DFT results

Calculations on substitutional N on the O site complexed with substitutional N on the O site (N_O–N_O) in ZnGaInO4 (P2/m) (row-ordered Ga/Zn, charge state -1, C1 symmetry) with r²SCAN yield a ⟨d(N–Ga)⟩ (2 neighbors, defect N with the smaller minimum N–Ga distance) of 1.872 Å, an average distance to 2 neighbouring Ga atoms from the defect N whose closest Ga is further away of 1.922 Å and a net spin magnetic moment of 1 μ_B.
With RPBE//rev-vdW-DF2, we obtain for Ir(C2H4)(acac) on Ir(211) (acac: acetylacetonate) (remark: the same calculation in rev-vdW-DF2 missed its lab check) a formation energy referenced to solid Ir and gas-phase CH4, H2O and H2 of 7.57 eV.
With BEEF-vdW on rescaled rev-vdW-DF2 geometries, we obtain for substitutional Cl at the Ni site 4.2 Å below the Al/Ni-terminated NiAl(110) surface (remark: the same calculation in rev-vdW-DF2 missed its lab check on pure metals) an E_sub (Cl from HCl(g) − ½ H2(g), Ni to FM bulk Ni) of 4.37 eV.
With PBE0-D3(BJ)//ωB97X-D3(BJ), we obtain for the gas-phase dissociation SiCl3(StBu) → SiCl2(StBu) + Cl (remark: not checked against measurements) a BDE(0 K) of 4.48 eV.
Calculations on Si (Fd-3m) with Te on 3.12% of the Si sites (1.5×10²¹ cm⁻³) (periodic array of neutral dopants, at the undoped r2SCAN lattice, no spin-orbit coupling) with TASK on r²SCAN geometries (remark: not checked against measurements) yield a Fermi level referenced to the CBM in the charged, jellium-compensated undoped cell with as many conduction electrons of 0.546 eV.
Calculations on substitutional Mg on the Si site complexed with substitutional Sn on the Si site (Mg_Si–Sn_Si) in alpha-quartz SiO2 (μ_tot(q = -1) = 1 μB, μ_tot(q = -2) = 0 μB, q = -2 in a metastable atomic configuration) with HISS (remark: this method missed its lab check) yield a (1-/2-) CTL above the VBM of 4.02 eV and a (1-/2-) CTL below the CBM of 4.95 eV.
With HSE06 on r²SCAN+rVV10 geometries, we obtain for HfO2 in the tetragonal P42/nmc structure with Ca replacing 3.12% of the cations, charge-balanced by vacancies on 1.56% of the O sites (polar-phase (001) in-plane lattice, ε_∥ = -3%, this phase in its lowest-energy epitaxial orientation, single quasirandom Hf31CaO63 supercell) (remark: not checked against measurements) a calculated band gap (counting any defect levels) of 5.7 eV.
Calculations on the band of the rock of CH3 bonded to N (the 2nd highest in wavenumber of 3 such; one mode per cell) at the reacting site after the step SiMe3(NMe2) → SiMe3* + NMe2* on clean p(2×2)-reconstructed Si(100) surface with asymmetric dimers (cell area 1.2 nm²) with r²SCAN+rVV10 (remark: not checked against measurements; this method's intensities are noisy on Si and Ge, and weak ones by twofold or more; the product may have lower forms) yield an IR intensity per cell with the field normal to the surface of 1.9 km/mol.
With r²SCAN with HSE06 band edges, we obtain for substitutional H on the O site (H_O) in HfSiO4 (I4_1/amd) (using elemental reference phases for the atomic chemical potentials) (remark: not checked against measurements) a formation energy (E_F = E_g/2) of 5.02 eV and a thermodynamically stable charge state at E_F = E_VBM + E_g/2 of 1 e.
Calculations on the formation of Mo(NH2)Br4* and H* from Mo(NH3)Br4* on the Mo/N-terminated β-Mo2N(001) slab with optB88-vdW//rev-vdW-DF2 (remark: this method puts whole depositions too far uphill) yield a Δ_rE for separately adsorbed species of -0.21 eV.
Calculations on an O vacancy holding one H in amorphous In-Ga-Zn oxide (In:Ga:Zn = 2:3:1) (mean over sites) with r²SCAN (remark: a learned potential made the glass; not checked against measurements) yield a vacancy-filling energy per H relative to H2 gas, with charge 0 empty and +1 filled and the Fermi energy at the conduction-band minimum (negative if favorable) of -0.46 eV and a vacancy-filling energy per H relative to H2 gas, with charge +2 empty and +1 filled and the Fermi energy at the conduction-band minimum (negative if favorable) of -0.21 eV.
Calculations on an In atom (neighbours O at 2.11, 2.12, 2.14 and 2.16 Å; nearest metal Zn at 2.84 Å; 1.92 Å from the defect) with the most spin in its sphere at an O vacancy (charge +1; the missing O was bonded to 3 In and 1 Zn; nearest metals In at 1.9 Å, Zn at 2.2 Å, In at 2.3 Å, In at 2.4 Å and Ga at 3.3 Å) in amorphous In-Ga-Zn-O (In:Ga:Zn = 2:1:1) with LAK on r²SCAN geometries (remark: not checked against measurements; a learned potential made the glass; the isotropic part lacks core polarization; this form is never the stable one in HSE06) yield an A_iso(¹¹⁵In) of 2962 MHz, a smallest-magnitude principal value of the ¹¹⁵In hyperfine tensor of 2876 MHz, a principal value of A(¹¹⁵In) with the second-largest magnitude of 2885 MHz and a principal value of A(¹¹⁵In) with the largest magnitude of 3126 MHz.
Calculations on an isolated pair of neutral Ta and Ir atoms (lowest electronic state found, head-on collision, by centre-of-mass energy) with scalar-relativistic r²SCAN (remark: not checked against measurements) yield a classical turning point at 300 eV of 0.984 Å, a classical turning point at 1000 eV of 0.762 Å and a classical turning point at 3000 eV of 0.580 Å.
Calculations on HfO2 in the tetragonal P42/nmc structure with Al replacing 12.5% of the cations, charge-balanced by vacancies on 3.12% of the O sites (zero pressure, one Hf28Al4O62 SQS) with LDA (remark: the same calculation in r2SCAN+rVV10 missed its lab check; a more distorted form of the stress-free polar phase is lower; the tetragonal cell is distorted, and is tetragonal only on average) yield an energy relative to the polar orthorhombic Pca2_1 phase of -51.5 meV per formula unit.
With optB88-vdW//rev-vdW-DF2, we obtain for adsorbed CCHC on Al-terminated Al3Ta(110) (remark: the same calculation in rev-vdW-DF2 missed its lab check) a formation energy referenced to gas-phase CH4 and H2 of 4.29 eV.
With r²SCAN + transition-state theory with a kT/h prefactor, we obtain for an undercoordinated Si atom with three O neighbours near the interface in model 2 of SiO2 on Si(001) (2.6 Å into the amorphous SiO2 from interface 1, total charge 0, reaction: Si-H + H′2 → Si-H′ + HH′) (remark: one path at one site in one model; the same calculation in HSE06 missed its lab check) a decadic logarithm of the forward rate constant in 1/s, corrected for zero-point energy, at 125 °C of -22.6, a decadic logarithm of the forward rate constant in 1/s, corrected for zero-point energy, at 400 °C of -7.9, a common logarithm of the zero-point-corrected back-reaction rate in s⁻¹ at 125 °C of -21.9 and a common logarithm of the zero-point-corrected back-reaction rate in s⁻¹ at 400 °C of -7.5.